{"formula": "Ta2HfC3", "sg": "P-3m1, no. 164", "xc": "DFT-r2SCAN", "V/N [Å³ per atom]": 11.5}
{"formula": "MgZnTe2", "sg": "P63mc", "xc": "LDA+U", "orientationally averaged effective hole mass (harmonic average) [mₑ]": 0.287}